Computed values

Formula; System; Method; Remark; ν̃_harm of the band's lowest-wavenumber component [cm-1]; Highest harmonic frequency in the band [cm-1]
Q³ α-cristobalite SiO₂(101) surface (4.9 SiOH nm⁻²); "band of the skeletal bend at Mo bonded to five C and O (mixed with the skeletal bend at C bonded to Mo and O; 2 modes per cell) at the reacting site after the step Mo(CO)6 → Mo(CO)5* + CO, slab model with a cell area of 1.6 nm²"; r2SCAN+rVV10; "such values missed their lab check in r2SCAN+rVV10; the product may have lower forms"; 614; 644